First-principles data

Calculations on SiMe3(OH) adsorbed on bare TiN(100) (coverage 0.86 × 10¹⁴ cm⁻², molecular state) with r2SCAN+rVV10 yield a shortest bond from adsorbate O to surface Ti of 2.23 Å and a largest change in Si-O bond length on adsorption of 0.023 Å.
Calculations on iPrOH adsorbed on fluorinated rutile TiO2(110), with 5.2 terminal F and 5.2 bridging F per nm² (coverage 0.87 per nm², intact) with r2SCAN+rVV10 (remark: the surface is metastable, as it has a lower form) yield a shortest bond from adsorbate O to surface Ti of 2.18 Å, a shortest hydrogen bond (O-H···F, from the adsorbate's H to the acceptor) of 1.70 Å, a largest change in C-O bond length on adsorption of 0.034 Å and a largest change in O-H bond length on adsorption of 0.020 Å.